First-principles data

alpha-quartz SiO₂ in P3₂21, Ge-for-Si substitution complexed with a N-for-O substitution, defect charge of -1; r2SCAN (remark: such values missed their lab check); ΔEB(O 1s) w.r.t. perfect bulk (initial-state approx., 1 atom, 3.2 Å from defect center): -0.85 eV; ΔEB(O 1s) w.r.t. perfect bulk (initial-state approx., 1 atom, 3.3 Å from defect center): -1.27 eV; ΔEB(O 1s) w.r.t. perfect bulk (initial-state approx., 1 atom, 3.4 Å from defect center): -1.28 eV; ΔEB(Si 2p) w.r.t. perfect bulk (initial-state approx., 1 atom, 3.5 Å from defect center): -0.97 eV; ΔEB(Si 2p) w.r.t. perfect bulk (initial-state approx., 1 atom, 3.6 Å from defect center): -0.95 eV; ΔEB(O 1s) w.r.t. perfect bulk (initial-state approx., 1 atom, 3.7 Å from defect center): -0.87 eV
bare Ru(0001) vs. a-SiO₂ (4.1 OH/nm²), initial uptake of RuO4 after the inhibitor acetic acid (100 Pa; a full layer wherever it stays), p_precursor = 10 Pa; transition-state theory on optB88-vdW//r2SCAN+rVV10 (no better than guessing on published processes) (remark: r2SCAN+rVV10 missed its lab check on sticking probabilities; first steps on ideal surfaces, not a film's selectivity; one patch of a glass that a learned potential made; the limits are for a further step that takes 1 s or no time; the slab has a lower form; this approach missed its lab check on selectivity; uptake on Ru(0001) is rough); lower bound on log10(r_uptake on Ru(0001) / r_uptake on SiO₂) at 150 °C: 6.2; upper bound for the uptake rate on Ru(0001) relative to that on SiO₂, as log10, at 150 °C: 13.7